orthorhombic BaLaGaO$_{4}$ (space group P2$_{1}$2$_{1}$2$_{1}$, orthorhombic), Ge on the Ga site, 1 in 4
functional: PBE
total spin magnetic moment of the cell: 0.999 μ_B
max. atomic spin moment m$_{s}$: 0.224 μ_B

monoclinic Hf$_{9}$Si$_{9}$C$_{16}$P$_{2}$ (space group Cm, monoclinic), middle pair
functional: r²SCAN
d$_{min}$(P–P): 4.668 angstrom

rutile VO$_{2}$, (100)-oriented surface, 6.8 Å film
functional: PBEsol
average nearest-neighbour interatomic distance: 1.826 angstrom
separation of the film's two opposite outermost atomic planes: 6.481 angstrom
minimum distance between any two atoms: 1.775 angstrom

chalcopyrite MgGeP$_{2}$, Bi on the Ge site, 1 in 8
functional: r²SCAN
calculated largest spacing between adjacent energy levels near the Fermi level: 0.721 eV
calculated occupied-unoccupied gap: 0.000 eV
experiment: undoped MgGeP2 (sphalerite, F-43m): band gap 2.0 eV

zincblende InN
functional: PBE
remark: doubtful
polycrystalline longitudinal sound velocity: 5.263 km s⁻¹
polycrystalline transverse sound velocity: 2.660 km s⁻¹
Debye temperature Θ$_{D}$ from the average sound velocity: 351.6 K
experiment: InN (P63mc): Debye temperature 660 K (298 K)

YSeH (space group P-6m2)
functional: r²SCAN
calculated largest spacing between adjacent energy levels near the Fermi level: 2.073 eV
calculated occupied-unoccupied gap: 2.073 eV

wurtzite AlAs (space group P63mc), Ge substituting for Al, 1 in 18
functional: RPBE
remark: doubtful
total spin magnetic moment of the cell: 0.250 μ_B
max. atomic spin moment m$_{s}$: 0.037 μ_B

monoclinic MnFe$_{5}$ (space group P2/m, monoclinic)
functional: PBEsol
atomic volume: 10.8 Å³/atom

orthorhombic Co$_{3}$Pd (space group Pmm2, orthorhombic), Ag on the Pd site, 1 in 8
functional: LDA
D(E) averaged from about 0.4 eV below to about 0.4 eV above E$_{F}$: 0.948 states/eV per atom
spin polarization near E$_{F}$: -56.93 %
total spin magnetic moment of the cell: 42.04 μ_B
max. atomic spin moment m$_{s}$: 1.722 μ_B

Hf5CN4 (space group I4/m)
functional: MACE-MPA-0 (machine-learned potential)
E$_{f}$: -1.71 eV/atom

trigonal GeSi$_{14}$C (space group P3m1, trigonal)
functional: LDA
D(E) averaged from about 0.4 eV below to about 0.4 eV above E$_{F}$: 0.081 states/eV per atom

tetragonal Zn$_{3}$Ge (space group I4/mmm, tetragonal), (100)-oriented surface, 6.0 Å film
functional: PBE
specific surface energy: 0.65 J/m²

Hf2TiC3 (space group P-3m1), neutral C interstitial, 24-atom cell
functional: PBE
D(E) averaged from about 0.4 eV below to about 0.4 eV above E$_{F}$: 0.196 states/eV per atom

Ir7Pt (space group Cmmm), neutral Ir vacancy (site 3 of 4), 32-atom cell
functional: PBEsol
D(E) averaged from about 0.4 eV below to about 0.4 eV above E$_{F}$: 1.036 states/eV per atom

2H-WTe$_{2}$, ultrathin sheet, 4 layers
functional: rev-vdW-DF2
remark: doubtful
thickness between the outermost atoms: 24.78 angstrom
mean interlayer spacing ⟨d⟩: 7.046 angstrom

ordered Al$_{0.25}$In$_{0.25}$Ga$_{0.5}$As (space group Pm, no. 6)
functional: PET-MAD-S 1.6 (machine-learned potential)
mixing enthalpy with respect to P3m1 InGaAs$_{2}$ and P3m1 AlGaAs$_{2}$: 1.369 meV per atom

In2AlGaO6 (space group R3)
functional: SevenNet-l3i5 (machine-learned potential)
Voigt–Reuss–Hill shear modulus: 76.79 GPa
VRH Young's modulus: 201.9 GPa
maximum zone-centre phonon frequency ω$_{max}$ of the modelled cell: 637.8 cm^-1
mixing enthalpy with respect to R32 InAlO$_{3}$ and R32 InGaO$_{3}$: -0.915 meV per atom
Voigt-Reuss-Hill Poisson ratio ν$_{VRH}$: 0.315
polycrystalline longitudinal sound velocity: 6.752 km s⁻¹

MgZn2-type ScOs$_{2}$, Mg on the Sc site, 1 in 12
functional: r²SCAN
substitutional energy: 1.49 eV

Bi4S3Te3 (space group Cm)
functional: PET-MAD-S 1.6+D3(BJ) (machine-learned potential)
E$_{f}$: -0.37 eV/atom

monoclinic Be$_{3}$Zn$_{3}$S$_{4}$Se$_{2}$ (space group Cm, monoclinic), (010)-oriented surface, 5.6 Å film
functional: PBE
average nearest-neighbour interatomic distance: 2.136 angstrom
separation of the film's two opposite outermost atomic planes: 4.021 angstrom
minimum distance between any two atoms: 2.021 angstrom

theta-Al$_{2}$Cu, neutral missing Al atom, 24-atom cell
functional: PBE
D(E) averaged from about 0.4 eV below to about 0.4 eV above E$_{F}$: 0.385 states/eV per atom

rhombohedral W$_{4}$Mo (space group R$\bar{3}$m, rhombohedral), (0001)-oriented surface, 9.1 Å film
functional: r²SCAN
D(E) averaged from about 0.2 eV below to about 0.2 eV above E$_{F}$: 0.676 states/eV per atom

orthorhombic TaNbAs$_{2}$ (space group Imm2, orthorhombic), (010)-oriented surface, 3.4 Å film
functional: PBEsol
specific surface energy: 1.98 J/m²

rhombohedral Al$_{2}$TeSe (space group R3m, rhombohedral), ultrathin sheet, 3 layers
functional: r2SCAN+rVV10
remark: doubtful
electron affinity: 3.78 eV

monoclinic Y$_{2}$LuScTa$_{4}$O$_{16}$ (space group C2, monoclinic)
functional: MACE-MPA-0 (machine-learned potential)
polycrystalline transverse sound velocity: 2.859 km s⁻¹
Debye temperature Θ$_{D}$ from the average sound velocity: 414.5 K

YSc2InN4 (space group I-4m2), Ca substituting for Y, 1 in 4
functional: PBE
remark: doubtful: it includes the strain energy of another functional's geometry
substitutional energy: 2.49 eV

Nb2WVO8 (space group P2/m)
functional: PBE
remark: doubtful: it includes the strain energy of another functional's geometry
E$_{f}$: -2.32 eV/atom

hexagonal Hf$_{3}$ZrNb$_{4}$N$_{8}$ (space group P$\bar{6}$m2, hexagonal), neutral Zr-on-Hf antisite, 32-atom cell, from the pure elements
functional: MACE-MPA-0 (machine-learned potential)
formation energy: 0.17 eV

CuPt-type InGaAs$_{2}$, (11$\bar{2}$0)-oriented surface, 8.4 Å film
functional: PBE+D3(BJ)
calculated band gap E$_{g}$: 0.92 eV
experiment: bulk Ga0.5In0.5As (alloy, F-43m): band gap 0.81 eV

trigonal SiGe (space group P3m1, trigonal), (11$\bar{2}$0)-oriented surface, 7.9 Å film, hydrogen-capped
functional: HSE06
calculated direct gap E$_{g}$,dir: 1.875 eV

hexagonal WMoTe$_{4}$ (space group P$\bar{6}$m2, hexagonal), Fe on the W site, 1 in 4
functional: vdW-DF-cx
total spin magnetic moment of the cell: 2 μ_B
max. atomic spin moment m$_{s}$: 2.099 μ_B

cubic Ta$_{4}$Fe$_{4}$Bi$_{3}$Sb (space group P$\bar{4}$3m, cubic)
functional: r²SCAN
crystallographic density D$_{x}$: 12.98 g/cc
average nearest-neighbour interatomic distance: 2.592 angstrom
a: 6.009 angstrom
mean bond length at the Sb site for 4-fold coordination: 2.572 angstrom
mean bond length at the Bi site for 4-fold coordination: 2.612 angstrom